Simulation summary

* orthorhombic Mg2La3Au3Sn(010) slab (space group Amm2), 19.6 Å film: r²SCAN work function 3.03 eV
* tetragonal ordered Mg2.5Zn0.5Cu2(101) slab (space group P4/mmm), 9.2 Å film: optPBE-vdW (remark: doubtful: the differences between the cells may be largely numerical noise or rounding) work function 3.97 eV